Calculated properties

## Ni4AuCuSn2 [Amm2]
SevenNet-l3i5 (machine-learned potential) results
formation energy: -0.12 eV per atom

## W$_{3}$Ta$_{2}$Nb [P$\bar{3}$m1]
PET-OMat-S (machine-learned potential) results
formation energy: -0.06 eV per atom

## In$_{4}$ZnAs$_{4}$S [R3m]
r2SCAN meta-GGA results
formation energy: -0.45 eV per atom

## PdAu2In [P4/mmm]
HSE06 hybrid DFT results
formation energy: -0.37 eV per atom

## Ag$_{3}$Sb$_{11}$ [Cm]
r2SCAN+rVV10 results
formation energy: 0.13 eV per atom

## Mg3Au2Zn [P4/mmm]
GGA-PBEsol results
formation energy: -0.43 eV per atom

## Zn$_{5}$S$_{2}$Te$_{3}$ [R3m]
BEEF-vdW results
remark: doubtful: it includes the strain energy of another functional's geometry
formation energy: -0.55 eV per atom

## Hg$_{3}$SeTe$_{2}$ [P6$_{3}$mc]
WC results
formation energy: -0.14 eV per atom

## InLaSiGe [P3m1]
r2SCAN meta-GGA results
formation energy: -0.50 eV per atom

## AgGaTeS [I212121]
AM05 results
remark: doubtful: it includes the strain energy of another functional's geometry
formation energy: -0.31 eV per atom

## Y$_{2}$SeS$_{2}$ [C2/c]
vdW-DF3-opt1 results
formation energy: -2.16 eV per atom

## NbHfScO$_{6}$ [P$\bar{3}$1c]
SevenNet-0 (machine-learned potential) results
formation energy: -3.14 eV per atom